First-principles data

LaYAl2O6 (Pm); SCAN (remark: doubtful: it includes the strain energy of another functional's geometry); heat of formation: -3.4 eV atom⁻¹
orthorhombic NbZr₄N₅ (Immm); r2SCAN; heat of formation: -1.8 eV atom⁻¹
hexagonal Lu₂InGaO₆ (P6̄m2); PBE; heat of formation: -2.6 eV atom⁻¹
NiAgAl2 (R3m); LDA (remark: doubtful: it includes the strain energy of another functional's geometry); heat of formation: -0.1 eV atom⁻¹
monoclinic CSi₂O₆ (C2); SevenNet-l3i5 (machine-learned potential); heat of formation: -2.1 eV atom⁻¹
rhombohedral AgFeMn₂O₆ (R3); r2SCAN (remark: doubtful: it includes the strain energy of another functional's geometry); heat of formation: -1.6 eV atom⁻¹
cubic NiCu₃ (Fm3̄m); LDA; heat of formation: 0.0 eV atom⁻¹
monoclinic ordered W₀.₂₅Mo₀.₇₅Se₃ (Pm); r²SCAN+rVV10 (remark: doubtful: it includes the strain energy of another functional's geometry); heat of formation: -0.1 eV atom⁻¹
willemite-II Si₃N₄; r2SCAN (remark: doubtful: it includes the strain energy of another functional's geometry); heat of formation: -1.2 eV atom⁻¹; vs experiment: Si3N4 (phase not stated): formation enthalpy = -787.8 kJ/mol (298.15 K)
tetragonal CeTi₂Ge₂Sb (P4mm); MACE-MPA-0 (machine-learned potential); heat of formation: -0.4 eV atom⁻¹
orthorhombic WNb₆ (Fmmm); PET-OMat-S (machine-learned potential); heat of formation: 0.0 eV atom⁻¹
tetragonal Sn₄ZnS₅ (I4/mmm); r2SCAN; heat of formation: -0.5 eV atom⁻¹
Pt2GeSi (Pmc21); LDA (remark: doubtful: it includes the strain energy of another functional's geometry); heat of formation: -0.6 eV atom⁻¹
TiSi2C3 (P3m1); MACE-MPA-0 (machine-learned potential); heat of formation: 0.4 eV atom⁻¹
orthorhombic Pb₂ScTaO₆ (Pmm2); rev-vdW-DF2; heat of formation: -2.6 eV atom⁻¹
tetragonal SrCaHf₂O₆ (P4/mmm); r2SCAN (remark: doubtful: it includes the strain energy of another functional's geometry); heat of formation: -3.7 eV atom⁻¹